compound, symmetry, system, method, remark, result
the product complex of the gas-phase ligand exchange Cu(hfac)(cod) + AlH3 → CuH(cod) + AlH2(hfac), -, "singlet; cod: 1,5-cyclooctadiene, hfac: hexafluoroacetylacetonate", r2SCAN-D4//ωB97X-D3(BJ), not checked against measurements, relative enthalpy at 298 K (vs. separated reactants) -200.3 kJ/mol
bare Ir(111), -, "band of the antisymmetric C-H stretch of CH3 bonded to Al and Ir (the lower in wavenumber of 2 such; one mode per cell) at the reacting site before the step Cl* + AlMe2* → AlMe2Cl (earlier: AlMe2Cl monomer dissociates at its bond to Cl), 1.0 nm² cell", GGA-PBEsol, -, mean length of the bonds involved in the stretch 1.112 Å
baddeleyite-type hafnium dioxide, -, "complex of Sc incorporated on the Hf sublattice and an O-site vacancy (Sc_Hf–V_O), charge +2, spin 1/2, on the O site with 3 Hf at a mean 2.08 Å, about C1 symmetry, nucleus: Hf with 7 O at 2.04 to 2.26 Å, 4.61 Å from the atom with the most spin", HSE, the isotropic part lacks core polarization, ¹⁷⁷Hf Fermi contact hyperfine interaction 3.06 MHz; axial part (A∥ − A_iso)/2 of the ¹⁷⁷Hf hyperfine tensor 1.20 MHz
reactant complex (RC) for the abstraction TiI4(g) + GeH3(g) → TiI3(g) + GeH3I(g), -, multiplicity: doublet, ωB97M-V//ωB97X-D3(BJ), not checked against measurements, relative enthalpy at 298 K (vs. separated reactants) -6.4 kJ/mol
hydroxylated α-Al2O3(0001) (15.3 bridging OH/nm²), -, "loss peak (mostly the O-H stretch of weakly hydrogen-bonded OH bonded to two Al) in the infrared difference spectrum (after less before, reacting groups only, field normal to the surface, 20 cm-1 line width) of the step O-H* + (O)2MoF4* → (O)3MoF3* + HF (earlier: MoF6 binds at O-H and loses F as HF, then the grafted group loses F as HF to another O-H), 1.4 nm² surface cell", r2SCAN+rVV10, not checked against measurements; the product may have lower forms, "IR band strength lost per cell, taken as that of one line with the same peak amplitude 18 km/mol"
"Si(110), with one H on each top Si atom", -, "etch step (*Si)(*SiH)SiBr2 + HBr(g) → (*SiH)SiBr3 + *SiH (HBr breaking the Si-Si back bond; once the site has reacted with 1 HBr), 1.25 nm² cell", r2SCAN+rVV10, "its k-points omit Γ, so the gap may be too wide", "vacuum-aligned HOMO level of the starting slab -5.57 eV; E_LUMO (slab, before reaction, vs. vacuum) -3.58 eV"
amorphous indium-zinc oxide (1:1 In:Zn), -, "In atom (bonded to 5 O; 2.60 Å from the defect) at interstitial H (charge +1; as a hydroxyl; nearest metals In at 2.6 Å, Zn at 2.6 Å, In at 2.6 Å, In at 2.7 Å and In at 3.2 Å)", r²SCAN, "not checked against measurements; a learned potential made the glass; without the cell's charged background, about 0.2 eV higher per unit of positive charge; with the core hole its sign may differ", initial-state In 1s binding energy relative to the average for indium in the defect-free film 0.44 eV; initial-state In 1s core-level binding energy shift relative to the same atom in the defect-free structure 0.13 eV
vapor-phase conversion of HfCl4 to Hf(CH3N(CH3)NH)Cl3 by protonolysis with (CH3)2NNH2 (byproduct HCl), -, -, ωB97M-V//ωB97X-D3(BJ), this method missed its lab check on activation energies; the saddle lies below the separated products, H(TS) − H(separated reactants) at 298 K on the singlet (S = 0) surface 7.7 kJ/mol
gas-phase dissociative electron attachment e⁻ + ZrCpBr2 → ZrBr2⁻ + Cp, -, -, CCSD(T)//ωB97X-D3(BJ), not checked against measurements; a ground state's spin is unsure, thermochemical reaction threshold ΔE(0 K) 3.28 eV
gaseous Hf(SiCl3)(NMe2)3, -, name: tris(dimethylamido)(trichlorosilyl)hafnium, PBE0-D3(BJ)//ωB97X-D3(BJ), not checked against measurements, "vertical ionization potential 7.97 eV; ionization energy (adiabatic, cation rearranged) 7.27 eV; adiabatic electron affinity (AEA) 0.51 eV; VDE of the anion 1.26 eV"
CO2 on O/Rh(211) at an O precoverage of 7.5 atoms/nm², -, supercell area of 1.07 nm², r2SCAN+rVV10//rev-vdW-DF2, the same calculation in rev-vdW-DF2 missed its lab check on clean surfaces; the slab's lower magnetic state isn't used, adsorption energy (negative values indicate binding) -0.41 eV
wurtzite ZnO co-doped with Li (16.7% of cation sites) and In (16.7% of cation sites), -, "stress-free, single Zn32Li8In8O48 special quasirandom structure, lowest-barrier path found without constraints for polarization reversal in 48 formula units", HSE06 on r2SCAN+rVV10 geometries, -, calculated bandgap energy (at the transition state) 2.0 eV
(001)Si/SiO2 structure (model no. 2), -, O atom (bonded to 2 Si at 1.62 to 1.64 Å with an angle of 133°; 2.6 Å from the defect's centre; 1.5 Å into the amorphous SiO2 from the interface) at interstitial H (charge 0; spin moment 1 μB; 0.1 Å into the Si from the interface) in a stack, HSE06 ΔSCF, atoms' shifts narrowly missed their lab check; one small model of the interface; the mean of any spin-split line, O 1s XPS peak shift toward higher binding energy from the average position inside the amorphous SiO2 before the defect is introduced -0.58 eV
bulk solid phase of PdCl2, Pnnm, etch reaction PdCl2(s) + PEt3(g) → PdCl2(PEt3)(g), RPBE//r2SCAN+rVV10, only r2SCAN+rVV10 has a lab check's verdict, energy of the overall reaction per atom removed -1.15 eV
"amorphous multicomponent oxide with In, Ga and Zn cations in a mole ratio of 1:2:1", -, "Zn atom (with a share of the trapped electrons; neighbours O at 1.94, 1.97 and 2.00 Å; nearest metal Ga at 2.51 Å; 1.54 Å from the defect) at an O vacancy (charge 0; the missing O was bonded to 2 In and 1 Ga; nearest metals Zn at 1.5 Å, Ga at 1.8 Å, In at 2.2 Å, In at 2.4 Å and In at 3.7 Å)", r²SCAN, such values missed their lab check; a learned potential made the glass, ⁶⁷Zn quadrupole coupling constant (C_Q) 12.1 MHz; ηQ 0.66
WF6 + bare WC(0001) (W-terminated) system, -, "coverage 1.14 per nm², reacted: split into WF4 (on W) and 2 × F (on W), 2 W-F bonds opened", vdW-DF2, the same calculation in r2SCAN+rVV10 missed its lab check; other products may be lower, adsorption energy of the reacted state relative to the gas-phase molecule (negative if exothermic) -2.71 eV
bare Mo(110) substrate, -, "ordered monolayer of the carboxylic acid C12H25NO2 (R-COOH → RCOO* + ½ H2, R = 11-aminoundecyl)", optB88-vdW on rev-vdW-DF2 geometries, "this kind of calculation missed its lab check; at one density or more, a carboxylate has bent over, and binds through its carbon too", "most favourable monolayer density in terms of energy per molecule (of 3.58, 4.09 and 4.77) 3.58 molecules/nm²"
bare rutile SnO2(110) slab, -, "etch step *OH + *OH → *O + H2O(g) (H2O forming from OH and a neighbouring OH; once the site has reacted with 2 HF), cell area 1.29 nm²", rev-vdW-DF2//r2SCAN+rVV10, not checked against measurements; a better way to the gas may need less; sensitive to the slab's thickness, energy required to desorb the volatile reaction product 1.97 eV
Ni substituting for Ru at the Σ7 (321)[-111] symmetric tilt grain boundary in CsCl-type RuAl, -, "substituting for Ru 1.2 Å from the boundary plane, one solute atom per 1.00 nm²", r²SCAN, not checked against measurements, "bulk-to-segregation-site energy difference for the solute, substitutional in bulk RuAl as reference (negative = exothermic segregation) 0.11 eV"
reaction [Al(H2O)6]³⁺ + C2H4NO2⁻ ⇌ [Al(C2H4NO2)(H2O)4]²⁺ + 2 H2O in aqueous solution, -, "ligand, in any protonation state: glycinate", ωB97M-V/SMD//B3LYP-D4 with 12 explicit outer waters plus a DLPNO-CCSD(T) correction found without them, the same calculation in ωB97M-V/SMD missed its lab check; the method's mean absolute error on like measurements is 2.3 log units, log K for binding at 25 °C 9.0
"aqueous H2O2 oxidation of Si–H in Si(OSiH3)2(SiH3)-H with HF present, a native-oxide-on-silicon cluster model", -, stepwise oxidation by 1 molar preassociated etchant with 3 added explicit waters, PBE0-D3(BJ)/SMD//B3LYP-D4, this method missed its lab check, "complexation free energy at 25 °C (reactant complex minus separated reactants) 30.5 kJ/mol; ΔG(INT) vs. separated reactants (adduct, 25 °C) 69.8 kJ/mol; ΔG(25 °C) for separated reactants → TS2 (Si–H and O–O cleavage with H–O formation and H transfer) 111.7 kJ/mol; product-complex free energy at 25 °C, referenced to the free reactants -434.8 kJ/mol"
gallium(III) nitride (GaN), -, "complex of P incorporated on the N sublattice and an interstitial F atom (P_N–F_i), charge -1, Cs symmetry, local vibrational mode: the highest of 9, mostly of atoms other than the defect's F", r²SCAN, the structure may be metastable in r2SCAN, normalized kinetic energy distribution (KED) weight in the mode for a neighboring N atom 2.34 Å away from the defect's F 0.46; normalized kinetic energy distribution (KED) weight in the mode for a neighboring N atom 2.33 Å away from the defect's F 0.41; kinetic energy distribution (KED) fraction for the F atom in the defect 0.03
iridium monosilicide (IrSi), Pnma, "Pt diffusion by exchange with a vacancy, replacing silicon, paired with a silicon vacancy, b the shortest and c the longest axis", PBEsol on r2SCAN geometries, not checked against measurements; an upper bound; activation energies built on it missed their lab check, Em along [010] 0.75 eV; upper bound on the 3D migration barrier 1.99 eV; energy of the highest solute–vacancy exchange transition state above the lowest-energy solute–vacancy pair 0.15 eV
Ru(CH2CHCHCH2)(CO)3* → Ru(CO)3* + CH2CHCHCH2* on NH-precovered Ru(0001) (7.5 NH/nm²), -, supercell area of 1.59 nm², RPBE//rev-vdW-DF2, "a ligand is bound by another atom than usual; the layer has a lower arrangement that the search missed; no saddle, and the path may rise further; the reactant is unbound in this method, so this means little", proposed-path barrier height above the adsorbed initial state 0.47 eV
m-zirconium oxide, -, "Ru incorporated on the Zr sublattice (Ru_Zr), charge state +1, total spin 3/2, approximate point group C1", PBEsol on HSE06 geometries, -, total spin-up minus spin-down population of the O atoms 1.01 electrons; total spin-up minus spin-down population of the Ru atoms 1.91 electrons; total spin-up minus spin-down population of the Zr atoms 0.07 electrons
acetic acid adsorbed on clean Au(111), -, "molecular adsorbate, areal density 0.86 nm⁻²", vdW-DF2, the same calculation in r2SCAN+rVV10 missed its lab check; the real surface's reconstruction is left out, E_ads (negative for stable adsorption) -0.33 eV
"aqueous cleavage of the Zn-O bond of Zn(OH)(H2O)2-OIn(OH)2(H2O) (a cluster model of an oxide of In, Ga, Zn or Sn, such as IGZO or ITO) by water", -, "pure-water hydrolysis, 3 explicit water molecules added", LC-ωPBE-D3(BJ)/SMD//B3LYP-D4, "this method missed its lab check; the metal has fewer neighbors than in many solids, so may react far more easily than its film; the metal may hold too few waters; ωB97M-V's barriers on metals are below measured ones; forms with a further bridge, which can be much lower, were left out", "ΔG‡(25 °C, largest rise from reactants or any earlier minimum) 43.3 kJ/mol; log10 of the pseudo-first-order Eyring rate constant per bond in s⁻¹ at 25 °C in pure water 5.2"
HCl adsorbed on Si-terminated Mo3Si(110) precovered with 8.9 Cl per nm², -, 1.35 nm² cell, rev-vdW-DF2, -, "Bader charge on the adsorbate (net) -0.01 e; work function change upon adsorption, ΔΦ 0.19 eV; highest harmonic wavenumber of the adsorbate 2728 cm⁻¹"
"amorphous multicomponent oxide with In, Ga and Zn cations in a mole ratio of 2:1:3", -, "Zn atom (bonded to 4 O; 3.61 Å from the defect) at an O vacancy holding one H (charge +1; as H on metal; the missing O was bonded to 2 In and 2 Zn; nearest metals Zn at 2.0 Å, In at 2.3 Å, In at 2.3 Å, Zn at 3.0 Å and Zn at 3.1 Å)", LAK on r2SCAN geometries, such values missed their lab check; a learned potential made the glass, ⁶⁷Zn quadrupole coupling constant (C_Q) 14.0 MHz
Sc-doped polar orthorhombic HfO2 (Pca2₁) with Sc on 6.25% of cation sites and charge-compensating vacancies on 1.56% of O sites, -, "ε = -1% (biaxial), (001) film, Hf30Sc2O63 SQS supercell, uniform P reversal, spacer and polar layers trading places", r2SCAN+rVV10, -, volume per cation at the transition state 32.65 Å3; calculated bandgap energy (at the transition state) 4.5 eV
the gas-phase abstraction Pt(MeCp)(CH3)3 + F → Pt(MeCp)(CH2)(CH3)2 + HF, -, -, collision theory for hard spheres 5 Å across, "not checked against measurements; no saddle was found, and the real rate may be far lower", log10 of the upper-bound bimolecular rate constant in cm³/(molecule·s) at 100 °C (high-pressure limit) -9.3; log10 of the upper-bound bimolecular rate constant in cm³/(molecule·s) at 200 °C (high-pressure limit) -9.2; log10 of the upper-bound bimolecular rate constant in cm³/(molecule·s) at 300 °C (high-pressure limit) -9.2; log10 of the upper-bound bimolecular rate constant in cm³/(molecule·s) at 400 °C (high-pressure limit) -9.2
gallium(III) phosphide (GaP), -, "complex of Si incorporated on the Ga sublattice and a Ga-site vacancy (Si_Ga–V_Ga), charge +1, spin 3/2, about Cs symmetry, nucleus: P with 3 Ga at 2.35 to 2.36 Å, with the most spin", DD-PBE0 on HSE06 geometries, the ground state is unsure; the isotropic part lacks core polarization, ³¹P Fermi contact hyperfine constant 88.7 MHz; axial hyperfine parameter b of phosphorus-31 (with A∥ = a + 2b) 67.3 MHz